First-principles data

[DFT-HSE06] LiYMo₂O₈ (I4̄, tetragonal): net spin moment = 0.00 μ_B/atom
[r²SCAN+rVV10] inverse perovskite Sr₃GeO (Pnma, orthorhombic): net spin moment = 0.00 μ_B/atom
[DFT-r2SCAN] Hf₈C₃N₂ (R3̄m, rhombohedral): net spin moment = 0.00 μ_B/atom
[DFT-HSE06] Sr₂AlH₇ (C2/c, monoclinic): net spin moment = 0.00 μ_B/atom
[revTPSS] CaZn₂ (Imma, orthorhombic): net spin moment = 0.00 μ_B/atom
[HSEsol] Ti₅Nb₂O₁₄ (Cmmm, orthorhombic) (remark: the magnetic order is undecided): net spin moment = 0.00 μ_B/atom
[r²SCAN+rVV10] BaDyCuTe3 (Cmcm) (remark: 4f moments left out): net spin moment = 0.00 μ_B/atom
[DFT-r2SCAN] BiZr₂O₂ (I4/mmm, tetragonal): net spin moment = 0.00 μ_B/atom
[DFT-r2SCAN] La₂NiN₃ (Immm, orthorhombic): net spin moment = 0.17 μ_B/atom
[r²SCAN+U] MgV₄O₁₀ (P1̄, triclinic) (remark: the magnetic order is undecided): net spin moment = 0.13 μ_B/atom
[DFT-HSE06] monoclinic ZrO2 (P21/c): net spin moment = 0.00 μ_B/atom
[DFT-r2SCAN] YFeAl (P6̄2m, hexagonal): net spin moment = 0.10 μ_B/atom; vs measured: YFeAl (MgZn2 type, P63/mmc): saturation moment per atom 0.033 μB
[r²SCANh] SrGa2B2O7 (Cmcm): net spin moment = 0.00 μ_B/atom
[r²SCAN+rVV10] double perovskite Ca₃WO₆: net spin moment = 0.00 μ_B/atom
[DFT-r2SCAN] Fe₄Pd₅ (I4/mmm, tetragonal): net spin moment = 1.60 μ_B/atom
[r²SCAN+rVV10] Ga₈BiAs₇ (F4̄3m, cubic): net spin moment = 0.00 μ_B/atom
[DFT-r2SCAN] Tc₈Co (I4/mmm, tetragonal): net spin moment = 0.23 μ_B/atom
[DFT-r2SCAN] BaAu₂S₂ (I4₁/amd, tetragonal): net spin moment = 0.00 μ_B/atom
[DFT-HSE06] Tb₂C₂Te (C2/c, monoclinic) (remark: 4f moments left out): net spin moment = 0.00 μ_B/atom
[r²SCAN+rVV10] TaNbO5 (Pnma): net spin moment = 0.00 μ_B/atom
[DFT-r2SCAN] Si3As4 (P-43m): net spin moment = 0.00 μ_B/atom
[DFT-HSE06] La₂GeH₂ (P3̄m1, trigonal): net spin moment = 0.00 μ_B/atom
[DFT-r2SCAN] La₃Pd₂Al₉ (Immm, orthorhombic): net spin moment = 0.00 μ_B/atom
[DFT-r2SCAN] SmIn₂Bi (P4/mmm, tetragonal) (remark: 4f moments left out): net spin moment = 0.00 μ_B/atom
[DFT-r2SCAN] Ba3Zn4 (Immm): net spin moment = 0.00 μ_B/atom
[r²SCAN+rVV10] Ti₃SnO (Cmcm, orthorhombic): net spin moment = 0.00 μ_B/atom
[DFT-HSE06] Rb2FeF4 (I4/mmm): net spin moment = 0.00 μ_B/atom
[r²SCAN+rVV10] La₂Th₃ (R3̄m, rhombohedral): net spin moment = 0.00 μ_B/atom
[DFT-r2SCAN] Co₃O₄ (Fd3̄m, cubic): net spin moment = 0.00 μ_B/atom
[DFT-r2SCAN] mu-Nb₆Fe₇: net spin moment = 0.00 μ_B/atom
[r²SCAN+D4] 1T'-TaTe2 (C2/m): net spin moment = 0.00 μ_B/atom
[r²SCAN+rVV10] stolzite (PbWO₄): net spin moment = 0.00 μ_B/atom